DFT (r2SCAN) predicts that BeSiTe4Tl2 (I-42m) has an energy of the cheapest swap of two unlike atoms of 0.40 eV. DFT (r2SCAN) predicts that a La5Pt4(201) slab (C2/m) has a surface energy of 0.75 J/m2. DFT (r2SCAN) gives Zr2AuSb3 (P-4m2) a bulk modulus of 102 GPa. hybrid DFT (HSE06) gives Ga20O48Sc11Tc (F222) a calculated band gap of 3.14 eV. hybrid DFT (HSE06) gives AgF4Na2 (P2_1/c) a calculated least direct gap of 3.67 eV and a calculated band gap with spin-orbit coupling of 2.95 eV. DFT (r2SCAN) predicts that Fe2Zn (P-3m1) has a largest atomic moment of 2.57 μB, a magnetisation of 1.53 T, a size of the spin polarisation at Fermi level of 30 % and a lead of parallel spins over the best other order of 66 meV per magnetic atom. r2SCAN+U gives manganese niobate (Pbcn) a net magnetic moment of 0.00 μB/atom. DFT (r2SCAN) gives the (100) surface of Rh3Te2 (Cmcm) a surface energy of 0.79 J/m2. DFT (r2SCAN) predicts that an orthorhombic CaO3V(021) slab (Pnma) (remark: perhaps lowered by a distortion) has a surface energy of 1.07 J/m2. r2SCAN, against HSE06's band edges predicts that zinc replacing titanium in CaO5Ti2 (Pmmn) has a defect's donor level, below the conduction-band bottom of 3.82 eV, a defect's acceptor level, above the valence-band top of 2.02 eV and a defect's deepest level, from the nearer band edge of 2.07 eV. hybrid DFT (HSE06) predicts that BaGaLaO4 (P2_12_12_1) has a calculated least direct gap of 5.66 eV. DFT (r2SCAN) predicts that Be7Cd16MoO24 (Pm) has a formation energy of -1.65 eV/atom. r2SCAN+rVV10 gives an ordered K1.5Na0.5WO4(010) slab (C2/c) (remark: about 0.5 eV less on a face of like energy) a semilocal electron affinity of 1.74 eV and a semilocal ionisation energy of 7.31 eV. r2SCAN+U+rVV10 gives a rhombohedral BFO(10-14) slab (R3c) a surface energy of 1.25 J/m2. hybrid DFT (HSE06) gives Ca24Co5InO36 (P-3) (remark: the magnetic order is undecided) a largest atomic moment of 1.81 μB and a magnetisation of 0.06 T. DFT (r2SCAN) predicts that Tb2Ni2In (Cmmm) has a density of 9.00 g/cm³, an energy above competing phases of -32 meV/atom and a states at Fermi level of 0.53 per eV per atom. DFT (r2SCAN) predicts that Bi4HgPd6Sr (P-1) has a formation energy of -0.37 eV/atom. DFT (r2SCAN) gives C2GaTa3 (P6_3/mmc) a volume of 13.1 Å³/atom. DFT (r2SCAN) predicts that HgLu3N (Pm-3m) has a shear modulus of 86 GPa and a Young's modulus of 203 GPa. DFT (r2SCAN) predicts that Au2TeS (Cm) (elements: Au and S) has an energy of the cheapest swap of Au and S of 1.27 eV. DFT (r2SCAN) predicts that an AlCa4Cu3(001) slab (Pmm2) has a surface energy of 0.50 J/m2. DFT (r2SCAN) gives the (100) surface of HfZr3C4 (Pm-3m) an adsorption energy of H by r2SCAN of -0.62 eV. DFT (r2SCAN) predicts that a Bi3Sr(111) slab (Pm-3m) has a surface energy of 0.40 J/m2. DFT-PBEsol predicts that potassium tetraperoxotantalate (I-42m) has a density of 3.94 g/cm³ and an energy above competing phases of 120 meV/atom.